DFT results

At the optB88-vdW//rev-vdW-DF2 level, the CCCH<sub>2</sub>CH<sub>2</sub>CCCHCH ring adsorbed on Ru(0001) (remark: the same calculation in rev-vdW-DF2 missed its lab check) shows an E<sub>f</sub> (vs. CH<sub>4</sub>(g), H<sub>2</sub>(g)) of 7.62 eV.
At the PBEsol ΔSCF on HSE06 geometries level, a Hf atom (bonded to 5 O at 2.05 to 2.23 Å and 1 Si at 2.75 Å; 2.0 Å from the defect's centre; 1.2 Å into the monoclinic HfO2 from the interface) at an O vacancy (charge -1; spin moment 1 μB; 0.5 Å into the monoclinic HfO2 from the interface) in a stack of monoclinic HfO<sub>2</sub>(001)/amorphous SiO<sub>2</sub> stack (remark: atoms' shifts narrowly missed their lab check; one small model of the interface; the mean of any spin-split line; the frozen core made Hf's shifts 21% too large in test molecules) shows a Hf 4f CLS vs. the average BE in the defect-free m-HfO<sub>2</sub> interior of -1.19 eV.
At the r2SCAN+rVV10 level, one He atom in glassy Si<sub>4</sub>O<sub>5</sub>N<sub>2</sub> (at one cell's bottleneck, in a ring of 7 Si, 1 N and 6 O atoms, centred 1.94 Å from the nearest atom of the undisturbed glass, closest contact He to O 2.20 Å) (remark: a learned potential made the glass) shows a hop length of 3.4 Å, a largest net host-atom displacement for the hop across the barrier of 0.1 Å, an activation energy for that single hop out of the shallower well (coarser computational settings) of 0.04 eV and an activation energy for that single hop out of the deeper well (coarser computational settings) of 0.58 eV.
At the HSE06 hybrid DFT level, an As-for-O substitution in normal spinel MgAl<sub>2</sub>O<sub>4</sub> (remark: not checked against measurements) shows a ZPL for capture of a valence-band hole (initial charge state -1) of 4.24 eV, a structural relaxation energy after a defect of charge -1 captures a hole of 1.17 eV, an average phonon energy for hole capture in charge state -1 of 75 meV, a S (Huang–Rhys, lower bound) for h⁺ capture at q = -1 of 15.6, a classical energy barrier for hole capture by multiphonon emission at charge -1 of 2.00 eV and an emission peak energy for radiative hole capture in charge state -1 of 3.06 eV.
At the transition-state theory on optB88-vdW//r2SCAN+rVV10 level, the reaction C2H5S* → C2H5* + S* at a full inhibitor layer of diethyl sulfide (bound by Et2S → C2H5S* + C2H5*; 2.7 per nm²) on clean (110) surface of tungsten (1.48 nm² cell) (remark: r2SCAN+rVV10 missed its lab check on layers' densities and losses; the products may lie far above their lowest places) shows a log10 of the backward rate constant (s⁻¹) at 250 °C of 3.1.
According to scalar-relativistic Hartree-Fock, an isolated pair of neutral Na and Xe atoms (lowest electronic state found, relative to the separate atoms) (remark: not checked against measurements) has an interatomic potential energy U(r) at r = 2 Å of 4.616 eV, an interatomic potential energy U(r) at r = 2.2 Å of 2.518 eV, an interatomic potential energy U(r) at r = 2.4 Å of 1.416 eV, an interatomic potential energy U(r) at r = 2.6 Å of 0.839 eV, an interatomic potential energy U(r) at r = 2.8 Å of 0.531 eV and an interatomic potential energy U(r) at r = 3 Å of 0.360 eV.
At the CCSD(T)//PBE0-D3(BJ) level, the gas-phase reaction SnH3(SH) → SnH2 + H2S (remark: not checked against measurements) shows a single-step enthalpy barrier at 298 K of 180.6 kJ/mol.
According to rev-vdW-DF2, the band of the bend of SiH bonded to Ge and two Si (2 modes per cell) at the reacting site after the step SiH2Cl2(g) → SiHCl2* + H* (at the two atoms of one dimer (bare Si and bare Si)) on clean Si0.75Ge0.25(001)-2×1 (2.4 nm² cell) (remark: not checked against measurements; the product may have lower forms) has an absolute IR intensity A per cell (E-field perpendicular to the surface) of 0.6 km/mol.
At the r2SCAN+rVV10 level, bis(ethylcyclopentadienyl)ruthenium adsorbed on a full inhibitor layer of (dimethylamino)trimethylsilane (bound by SiMe3(NMe2) + H* → SiC3H9* + C2H7N; 2.5 per nm²), less one molecule per cell, on α-cristobalite SiO<sub>2</sub>(101) surface with a single-silanol density of 4.9 nm⁻² (1.63 nm² cell) (remark: not checked against measurements) shows an adsorption energy of the intact molecule, negative when bound of -0.85 eV.
At the ωB97X-D3(BJ) level, gaseous SnCl3(NEtMe) (name: trichloro(ethylmethylamido)tin) shows a shortest central atom–ligand distance d(Sn–Cl) of 2.289 Å, a maximum Sn–Cl distance (central atom to ligand) of 2.303 Å, a R_Sn–N of 1.986 Å, a narrowest Cl–Sn–Cl angle of 106 degrees, a maximum Cl-Sn-Cl angle of 107 degrees and a minimum bond angle θ(Cl–Sn–N) of 109 degrees.
At the harmonic transition-state theory on r2SCAN+rVV10//rev-vdW-DF2 level, the reaction CH2C(O)CHC(CH)O* → CH2C(O)CHC(C)O* + H* on Rh(211) (remark: the same calculation in rev-vdW-DF2 missed its lab check on barriers; the slab's lower magnetic state isn't used) shows a log10 of the forward rate constant in s⁻¹ at 200 °C of 8.0, a log10 of the forward rate constant in s⁻¹ at 300 °C of 8.9, a log10 of the forward rate constant in s⁻¹ at 400 °C of 9.6 and a log₁₀(k_−1/s⁻¹), reverse step, per site with θ = 1 for each reacting adsorbate, T = 300 °C of 5.0.
At the r2SCAN+rVV10 level, the reaction HfCl4 → HfCl3* + Cl* at a full inhibitor layer of butylphosphonic acid (bound by BuPO3H2 → PC4H10O3* + ½ H2; 5.9 per nm²), less one molecule per cell, on clean (110) surface of molybdenum (1.54 nm² cell) (remark: an unconfirmed saddle; the reference layer relaxed to a lower form) shows a Bader atomic charge of the Mo atom taking part in the reaction, at the transition state of 0.28 e, a Bader atomic charge of the Hf atom taking part in the reaction, at the transition state of 2.40 e and a Bader atomic charge of the Cl atom taking part in the reaction, at the transition state of -0.68 e.
According to rev-vdW-DF2 on r2SCAN+rVV10 geometries, one HCl molecule in amorphous Si<sub>40</sub>C<sub>44</sub>H<sub>60</sub> (SiC:H, [H] = 42 at.%) (at one cell's lowest site, centred 2.29 Å from the nearest atom of the undisturbed glass, closest contact H to C 1.70 Å) (remark: not checked against measurements; the glass is a bond-switching model; for the intact gas, which may also react with the glass) has an incorporation energy relative to the isolated gas species (negative if bound) of -0.08 eV.
According to rev-vdW-DF2, the band of the bend of NH bonded to three Al (12 modes per cell) on AlN(10-10), with one F on each top Al and one H on each top N (0.9 nm² cell) has an intensity-weighted mean harmonic frequency of 924 cm⁻¹.
At the CCSD(T)//ωB97X-D3(BJ) level, F atom elimination from ZrF(OH) upon gas-phase electron capture to leave the Zr(OH)⁻ anion (remark: not checked against measurements; a ground state's spin is unsure) shows a 0 K thermochemical threshold energy of 6.09 eV.
At the ωB97X-D3(BJ) level, gaseous LaI2(OH)⁻ (doublet, anion of: hydroxodiiodolanthanum) shows a vibrational zero-point energy of 0.343 eV, a lowest normal-mode frequency (harmonic) of 26 cm⁻¹ and a highest normal-mode frequency (harmonic) of 3998 cm⁻¹.
At the ωB97M-V with measured sublimation enthalpies level, the reaction 1/3 [CuCl]3(g) → Cu(s) + 1/2 Cl2(g) (remark: this method missed its lab check) shows a Δ<sub>r</sub>H(298 K) of 0.92 eV.
According to LAK ΔSCF on r2SCAN geometries, an O atom (of a hydroxyl; neighbours Zn at 1.96 Å (which has 4 O), Zn at 2.03 Å (4 O), In at 2.46 Å (4 O); H at 0.976 Å; 0.98 Å from the defect) at interstitial H (charge -1; as a hydroxyl; nearest metals Zn at 2.3 Å, Zn at 2.4 Å, Zn at 2.4 Å, Zn at 2.5 Å and In at 2.8 Å) in amorphous In-Zn oxide (In:Zn = 1:5) (remark: a learned potential made the glass; it may ionize in a larger cell; metals trap two of the electrons, and in HSE06 such forms are almost never as stable as charge +1; without the cell's charged background, about 0.2 eV higher per unit of positive charge) has an O 1s core-level binding energy shift relative to the O average in the defect-free film of 1.21 eV.
According to HSE06 hybrid DFT, Rh<sub>5</sub>Ga<sub>2</sub>As (Pbam) (r2SCAN structure, axes c < a < b) has a specific Sharvin conductance, (001) plane of 0.463 ×10¹⁵ S/m², a specific Sharvin conductance, (100) plane of 0.396 ×10¹⁵ S/m², a specific Sharvin conductance, (010) plane of 0.353 ×10¹⁵ S/m², a specific Sharvin conductance, (110) plane of 0.380 ×10¹⁵ S/m², a specific Sharvin conductance, (101) plane of 0.434 ×10¹⁵ S/m² and a specific Sharvin conductance, (011) plane of 0.449 ×10¹⁵ S/m².
According to r2SCAN+rVV10, Pca2₁ ZrO<sub>2</sub> with 6.25% Gd on cation sites, compensated by vacancies on 1.56% of O sites ((001) film at -3% biaxial strain, one quasi-random Zr30Gd2O63 cell) has a ρ of 6.374 g/cc and an effective polar optical phonon frequency of 293 cm⁻¹.
According to rev-vdW-DF2, H2 adsorbed on Al/Ni-terminated NiAl(110) precovered with 8.5 Cl per nm² (0.94 nm² cell) has a net Bader charge of the adsorbate of 0.00 e, a work function shift upon adsorption of -0.01 eV and a wavenumber of the stiffest harmonic adsorbate mode of 4288 cm⁻¹.
At the optB88-vdW//rev-vdW-DF2 level, CH<sub>3</sub>F adsorbed on TiN(100) exposing both N and Ti atoms (remark: the same calculation in rev-vdW-DF2 missed its lab check) shows an adsorption energy, with more negative values meaning stronger binding of -0.45 eV and a formation energy w.r.t. CH<sub>4</sub>(g) + HF(g) + H<sub>2</sub>(g) of 0.62 eV.
According to DFT (PBEsol), the band of the O-H stretch of hydrogen-bonded OH bonded to Hf (one mode per cell) on amorphous HfO2 with 6.7 OH per nm² (1.2 nm² cell) (remark: not checked against measurements; one small patch, and a learned potential made the glass; rough, from few k-points) has a per-cell infrared absorption intensity summed over x and y in the surface plane of 440 km/mol.
According to r2SCAN meta-GGA, an O atom (bonded to 2 Ga and 1 Zn; to 2 Ga and 2 Zn without the defect; 3.03 Å from the defect) at an O vacancy (charge 0; the missing O was bonded to 1 In, 2 Ga and 1 Zn; nearest metals In at 1.4 Å, Ga at 1.8 Å, Zn at 2.5 Å, Ga at 2.5 Å and Ga at 3.5 Å) in amorphous In-Ga-Zn-O (In:Ga:Zn = 1:2:1) (remark: not checked against measurements; a learned potential made the glass; with the core hole its sign may differ) has an initial-state ΔBE(O 1s) vs. the O mean in the defect-free film of -0.05 eV and an O 1s binding energy shift in the initial-state approximation, relative to the same atom without the defect of -0.06 eV.